Ba2HgAs2 (Cmce) was studied in r2SCAN+rVV10, where its formation energy equals -1.03 eV atom⁻¹.

ScMoF6 (P4/mbm) was studied in DFT (PBE), where its crystallographic density D_x equals 3.14 g cm⁻³, its energy relative to competing phases equals 7 meV atom⁻¹ and its cohesive energy per atom equals 5.27 eV atom⁻¹.

Mn2O(AsO4) (C2/c) was studied in r2SCAN+U, where its crystallographic density D_x equals 4.44 g cm⁻³ and its energy relative to competing phases equals 26 meV atom⁻¹.

Within r2SCAN meta-GGA, Na2Pd3O7 (C2/m) is found to have a total magnetic moment per atom of 0.00 Bohr magnetons per atom.

NaLaRuH6 (F-43m) was studied in DFT (PBE), where its computed VBM–CBM gap equals 2.26 eV.

Within r2SCAN+rVV10, Zr5Sb3 (P63/mcm) is found to have a formation energy of -0.80 eV atom⁻¹.

Within DFT (PBEsol), Sc3Cu4Si4 (Immm) is found to have a total magnetic moment per atom of 0.00 Bohr magnetons per atom.

BaYCu2O5 (Cmcm) was studied in r2SCAN meta-GGA, where its crystallographic density D_x equals 5.98 g cm⁻³, its energy relative to competing phases equals 38 meV atom⁻¹, its cohesive energy per atom equals 5.24 eV atom⁻¹ and its density of states at the Fermi energy equals 0.26 per eV per atom.

Ba2MgCd3Bi4 (P-4m2) was studied in r2SCAN+rVV10, where its total magnetic moment per atom equals 0.00 Bohr magnetons per atom.

Within r2SCAN+U, cobaltous iodide (CoI2) (C2) is found to have a crystallographic density D_x of 2.54 g cm⁻³ and an energy relative to competing phases of 19 meV atom⁻¹. Experimentally, CoI2 (P-3m1) has a density of 5.58 g/cm³.

Within r2SCAN+U, MgFe3O2(PO4)2 (C2) is found to have a formation energy of -2.27 eV atom⁻¹.

beta-RuP4 (P-1) was studied in r2SCAN+rVV10, where its formation energy equals -0.54 eV atom⁻¹.

Within DFT (PBE), sodium zinc antimonide (NaZnSb) (P4/nmm) is found to have a crystallographic density D_x of 4.65 g cm⁻³, a cohesive energy per atom of 1.94 eV atom⁻¹ and a density of states at the Fermi energy of 0.13 per eV per atom.

SnReF8 (Cmmm) was studied in r2SCAN meta-GGA, where its formation energy equals -2.38 eV atom⁻¹.

Within HSE06 hybrid DFT, lithium metahafnate (Li2HfO3) (C2/c) is found to have a computed E_g (direct) of 6.13 eV, a computed band gap with SOC of 6.04 eV, a crystallographic density D_x of 6.65 g cm⁻³ and an energy relative to competing phases of 5 meV atom⁻¹. Experimentally, Li2HfO3 (Cc) has a density of 6.54 g/cm³ (directly measured, not X-ray density).

Within HSE06 hybrid DFT, Zn4AlSbTe4 (I-4) is found to have a computed E_g (direct) of 2.02 eV.